{"compound": "monoclinic Bi2Te2O5(TeO3)2", "method": "HSE06 hybrid DFT", "calculated direct band gap [eV]": 4.14, "calculated band gap including spin-orbit coupling [eV]": 3.76}
{"compound": "tetragonal ZnGaAlO4", "space_group": "P4122", "method": "r2SCAN meta-GGA", "calculated direct band gap [eV]": 4.00}
{"compound": "tetragonal potassium tetraperoxotantalate(V)", "space_group": "I-42m", "method": "HSE06 hybrid DFT", "calculated direct band gap [eV]": 5.70}
{"compound": "rhombohedral Tl3InO6", "space_group": "R-3", "method": "HSE06 hybrid DFT", "calculated direct band gap [eV]": 0.82}